Within LAK, LiHTe in Pmc2_1 (+2.25% biaxial strain parallel to (100)) is found to have a calculated minimum direct band gap of 2.391 eV. Within HSE, Na2CN2 in C2/m (+2% equibiaxial strain in (001), other strain components zero) is found to have a calculated minimum direct band gap of 4.266 eV, a strain energy E_s of 3.138 meV atom⁻¹ and an average in-plane normal stress (+ tensile, − compressive) of 1.837 GPa.